formula & space group & system & method & result & experiment \\
\hline
germanium(II) telluride & No. 63 & (0 6 1) surface plane & r2SCAN+D4 & γ$_{surf}$ 0.23 J m⁻² & - \\
Mn-Au compound MnAu$_{4}$ & No. 87 & - & r2SCAN meta-GGA & magnetic moment per atom 0.87 μB per atom & saturation moment per atom 0.83 μB (macroscopic magnetization) \\